DFT results

Pd (Fm-3m) was studied in PBE (remark: doubtful), where its electronic density of states near the Fermi level (within about 0.4 eV) equals 1.607 states/eV per atom.

Within PBEsol, a Bi atom occupying a Sn lattice site (site 1 of 2) in Ag<sub>3</sub>Au<sub>3</sub>Sn<sub>2</sub> (P-6m2) (16.7% Bi substitution) (remark: doubtful) is found to have an electronic density of states near the Fermi level (within about 0.4 eV) of 0.318 states/eV per atom.

Within r2SCAN, TaPbS2 (P63/mmc) (remark: doubtful) is found to have an electronic density of states near the Fermi level (within about 0.4 eV) of 0.327 states/eV per atom.

An In atom occupying a Ti lattice site (site 1 of 2) in NbO<sub>8</sub>Ti<sub>3</sub> (Cmmm) (site fraction 1/6) was studied in r2SCAN (remark: doubtful), where its electronic density of states near the Fermi level (within about 0.4 eV) equals 0.221 states/eV per atom.

A neutral Zn vacancy (12-fold site) in Ir<sub>2</sub>Zn<sub>11</sub> (I-43m) (26 atoms/cell) was studied in PBE (remark: doubtful), where its electronic density of states near the Fermi level (within about 0.4 eV) equals 0.389 states/eV per atom.

Hg<sub>2</sub>STe (R3m) was studied in r2SCAN, where its electronic density of states near the Fermi level (within about 0.4 eV) equals 0.086 states/eV per atom.

NbO<sub>4</sub>Ti (I-4m2) was studied in PBE (remark: doubtful), where its electronic density of states near the Fermi level (within about 0.4 eV) equals 0.510 states/eV per atom and its spin polarisation of the electronic states near the Fermi level equals 54.39 %.

A Si atom occupying an Al lattice site (next to 8 Al and 4 Mo) in Al<sub>6</sub>MoNb (P4/mmm) (site fraction 1/24) was studied in PW91, where its electronic density of states near the Fermi level (within about 0.4 eV) equals 0.360 states/eV per atom.

Within r2SCAN+rVV10, Co<sub>2</sub>NiSi<sub>6</sub> (P-3m1) is found to have an electronic density of states near the Fermi level (within about 0.4 eV) of 0.236 states/eV per atom.

Co<sub>2</sub>HfNi<sub>2</sub>Si<sub>4</sub>Zr (C2/m) was studied in TPSS, where its electronic density of states near the Fermi level (within about 0.4 eV) equals 0.647 states/eV per atom.

AlCV<sub>2</sub> MAX phase was studied in r2SCAN+D3(BJ)-ATM, where its electronic density of states near the Fermi level (within about 0.4 eV) equals 0.524 states/eV per atom.

Be<sub>4</sub>TiV (F-43m) was studied in PBE, where its electronic density of states near the Fermi level (within about 0.4 eV) equals 0.541 states/eV per atom, its spin polarisation of the electronic states near the Fermi level equals -40.33 % and its largest single-site spin moment (m<sub>max</sub>) equals 1.383 Bohr magnetons.

A neutral Al-on-Ca antisite defect in Al<sub>4</sub>BaCa (Pmmm) (24 atoms/cell) was studied in r2SCAN, where its electronic density of states near the Fermi level (within about 0.4 eV) equals 0.441 states/eV per atom.

Within PBEsol, C<sub>3</sub>GeSi<sub>4</sub> (P-43m) is found to have an electronic density of states near the Fermi level (within about 0.4 eV) of 0.125 states/eV per atom.

Within r2SCAN+rVV10, Nb substituting for Mo in MoPtTe4 (P-6m2) (1 in 4) is found to have an electronic density of states near the Fermi level (within about 0.4 eV) of 0.424 states/eV per atom.

TiVSi4 (P21/m) was studied in WC, where its electronic density of states near the Fermi level (within about 0.4 eV) equals 0.503 states/eV per atom.